Calculated properties

Crystal	Space group	System	Method	Remark	Result
Ag2Al2S3Te	C2	-	HSE	-	formation enthalpy -0.78 eV atom⁻¹
TiCuAl6	Cmmm, #65	neutral antisite copper on the titanium sublattice (CuTi), 32-atom cell	GGA-PBEsol	-	average DOS within approximately ±0.4 eV of the Fermi level 0.397 states/eV per atom
Ti2TaMn3	P4/mmm, #123	(110) slab, 6.3 Å film	GGA-PBEsol	-	average DOS within approximately ±0.2 eV of the Fermi level 1.080 states/eV per atom; spin polarization near the Fermi level -38.63 %; largest local spin magnetic moment μ_spin 2.099 Bohr magnetons
Ir3Si2	P-3m1, #164	substitutional copper on the iridium site (CuIr) (11-fold site), 1 in 18	DFT-LDA	-	average DOS within approximately ±0.4 eV of the Fermi level 0.235 states/eV per atom
Zr2N	I41/amd, #141	(001) slab, 4.8 Å film	MS1	-	average DOS within approximately ±0.2 eV of the Fermi level 0.591 states/eV per atom
Sc3Se	Pnma, #62	neutral selenium vacancy (VSe), 32-atom cell, Se-rich	r²SCAN+D3(BJ)	-	formation energy E_f 4.74 eV
TaNb4N5	Cm, #8	-	optB88-vdW	-	average DOS within approximately ±0.4 eV of the Fermi level 0.147 states/eV per atom
Ni2Si3	P63/mmc, #194	-	r²SCAN	-	average DOS within approximately ±0.4 eV of the Fermi level 0.264 states/eV per atom
Hf3Zn3N	Fd-3m, #227	substitutional antimony on the hafnium site (SbHf), 1 in 12	PET-OMat-S (machine-learned potential)	-	substitutional energy 2.55 eV
ScAl5N6	P31m, #157	neutral aluminum vacancy (VAl) (site 1 of 2), 36-atom cell	HSE	-	calculated largest spacing between adjacent energy levels near the Fermi level 2.549 eV; calculated electronic gap between occupied and empty levels 1.450 eV; total spin magnetic moment of the cell 3 Bohr magnetons; largest local spin magnetic moment μ_spin 0.650 Bohr magnetons
MgRh5Zn4	P4/mmm	(110) surface, 8.5 Å film	r²SCAN	doubtful	average DOS within approximately ±0.2 eV of the Fermi level 0.684 states/eV per atom
Ba2Sr3Pd	Immm	(010) surface, 11.9 Å film	HSE	-	average DOS within approximately ±0.2 eV of the Fermi level 0.798 states/eV per atom